DFT results

CdSnGe2O7 [C2], -1% uniaxial strain along [100]
functional: MACE-MPA-0 (machine-learned potential)
energy relative to the unstrained cell: 0.505 meV/atom
uniaxial stress, positive in tension: -1.206 GPa

Sr₃ZnO₄ [Pm3̄m, No. 221]
functional: rigid-ion Morse (force field)
lowest optical phonon at the zone centre (negative if imaginary): -238.0 cm⁻¹

GeSi2 [I-4m2], -0.5% biaxial strain in the (001) plane
functional: DFT (LDA)
volume: 21 Å³ per atom

strontium cerate (SrCeO₃) [P3m1, No. 156], +2.4% biaxial strain in the (0001) plane, other dimensions held
functional: DFT (PBE)
remark: doubtful
longest distance from Sr to its first shell of neighbours: 2.892 Å